{"formula": "α-N4Si3", "case": "Zn interstitial, using elemental reference phases for the atomic chemical potentials", "xc": "DFT-HSE06", "remark": "a lower state may be missing; not checked against measurements", "defect formation enthalpy with the Fermi energy at midgap [eV]": 3.56, "most stable charge state with the Fermi level at midgap [e]": 1, "E_form at the VBM (q = +2) [eV]": -2.25, "E_form at the VBM (q = +1) [eV]": 0.49, "E_form at the VBM (q = 0) [eV]": 3.93}
{"formula": "the reaction Cu(cod)* → Cu(cyclo[CCH2CH2CHCHCH2CH2CH])* + H* on Al-terminated θ-CuAl2(001)", "case": "cod: 1,5-cyclooctadiene", "xc": "r2SCAN+rVV10//rev-vdW-DF2", "remark": "the same calculation in rev-vdW-DF2 missed its lab check", "activation energy from the adsorbed reactant [eV]": 1.20}
{"formula": "hydroxylated (-111) face of monoclinic-phase HfO2 bearing 2.3 terminal and 2.3 bridging OH groups per square nanometer", "case": "surface Hf atom (bonded to 6 O, and to N of the adsorbate; 1.7 Å below the adsorbate-free surface's top heavy atom; one of 2 alike) beside the adsorbed product of the step O-H* + Hf(NEt2)4 → O-Hf(NEt2)3* + HNEt2, adsorbed at a surface density of 0.76 × 10¹⁴ per cm²", "xc": "r2SCAN ΔSCF on r2SCAN+rVV10 geometries", "remark": "its lab check passed, but had no case like this; the product may have lower forms; less sure for a transition metal in a compound", "Hf 4f7/2 chemical shift referenced to the substrate's own Hf 4f7/2 line [eV]": 0.02, "initial-state Hf 4f7/2 chemical shift referenced to the substrate signal [eV]": 0.08, "final-state component of the Hf 4f7/2 CLS (referenced to the substrate line) [eV]": -0.06}
{"formula": "interstitial nitrogen just below the rhodium (111) surface", "case": "most stable subsurface site within 2.15 Å of the surface, 1.8 N per nm²", "xc": "RPBE on rescaled rev-vdW-DF2 geometries", "remark": "the same calculation in rev-vdW-DF2 missed its lab check on pure metals", "reaction energy ΔE for NH3(g) → absorbed N + 3/2 H2(g) (ΔE < 0 exothermic) [eV]": 2.06, "ΔE relative to on-surface N [eV]": 1.38}
{"formula": "gaseous Mo(NtBu)Br", "case": "name: bromo(tert-butylimido)molybdenum", "xc": "ωB97M-V//ωB97X-D3(BJ)", "Mo 4d weight in the hole orbital created by vertical ionization [%]": 42, "Mo 5s weight in the hole orbital created by vertical ionization [%]": 42, "N 2p weight in the hole orbital created by vertical ionization [%]": 7, "proportion of the orbital vacated on vertical ionisation lying outside the occupied shells of the free atoms [%]": 5, "hole-orbital RMS radius (vertical ionisation) [Å]": 1.7}
{"formula": "the gas-phase dissociative ionization e⁻ + tBuNH2 → CH3C(CH2)(CH3)NH2⁺ (rearranged) + H + 2 e⁻", "case": "parent molecule: tert-butylamine", "xc": "r2SCAN-D4//ωB97X-D3(BJ)", "thermodynamic energy threshold E_thr at 0 K [eV]": 9.04}
{"formula": "amorphous Ga-Zn-O with Ga:Zn = 2:1", "case": "Zn atom (bonded to 5 O; 3.61 Å from the defect) at interstitial H (charge +1; as a hydroxyl; nearest metals Ga at 2.2 Å, Ga at 2.3 Å, Ga at 2.6 Å, Ga at 2.8 Å and Ga at 3.4 Å)", "xc": "DFT-r2SCAN", "remark": "such values missed their lab check; a learned potential made the glass", "⁶⁷Zn quadrupolar coupling constant C_Q [MHz]": 24.0, "EFG asymmetry parameter η": 0.34}
{"formula": "metathesis reaction SiH2Cl2 + Al(C2H5)3 → SiHCl2CH2CH3 + AlH(C2H5)2 in the gas phase", "xc": "ωB97M-V//ωB97X-D3(BJ)", "remark": "not checked against measurements", "ΔH_rxn at 298 K [kJ/mol]": -25.1, "reaction Gibbs energy Δ_rG at 100 °C and 1 bar [kJ/mol]": -28.0, "reaction Gibbs energy Δ_rG at 200 °C and 1 bar [kJ/mol]": -29.2, "reaction Gibbs energy Δ_rG at 300 °C and 1 bar [kJ/mol]": -30.6, "reaction Gibbs energy Δ_rG at 400 °C and 1 bar [kJ/mol]": -32.0}
{"formula": "binding of the C6H4NO2⁻ anion to [Ni(H2O)6]²⁺ yielding [Ni(C6H4NO2)(H2O)4]⁺ + 2 H2O in water", "case": "ligand, in any protonation state: picolinate", "xc": "r2SCAN-D4/SMD//B3LYP-D4 with no outer waters", "remark": "the same calculation in ωB97M-V/SMD missed its lab check; the method's mean absolute error on like measurements is 8.8 log units", "log10 of the complex formation constant at 25 °C": 14.5}
{"formula": "Mo(C6H6)2(g) + 2 SiCl4(g) + 4 H2(g) → MoSi2(s) + 2 C6H6(g) + 8 HCl(g)", "xc": "ωB97M-V with measured sublimation enthalpies and rev-vdW-DF2's formation energy of the solid", "remark": "this method missed its lab check", "ΔH_rxn(298 K) [eV]": 2.54}
{"formula": "a-InGaZnO (In:Ga:Zn = 1:3:2)", "case": "O atom (bonded to 1 In, 1 Ga and 2 Zn at 1.98 to 2.07 Å), quenched, defect-free, sample ID 7", "xc": "HSE06 on r2SCAN geometries", "remark": "such values missed their lab check; a learned potential made the glass; the sign means little, as η is near 1", "C_Q (e²qQ/h) of ¹⁷O [MHz]": -2.02}
{"formula": "low-density non-crystalline InGaZnO4 (mass density 5.53 g/cm³)", "case": "O atom (bonded to 2 In and 1 Ga; 3.05 Å from the defect) at interstitial H (charge -1; as H on metal; nearest metals In at 1.8 Å, In at 2.0 Å, In at 3.3 Å, Zn at 3.4 Å and Ga at 3.4 Å)", "xc": "LAK on r2SCAN geometries", "remark": "such values missed their lab check; a learned potential made the glass; usually not the lowest form at this charge", "C_Q (e²qQ/h) of ¹⁷O [MHz]": 2.40}